Q: What does WC give for the (11-20) face of Au3Sr [R-3m, rhombohedral] (slab thickness = 11.7 Å)?
A: The DOS near EF (about ±0.2 eV) is 0.351 states/eV per atom.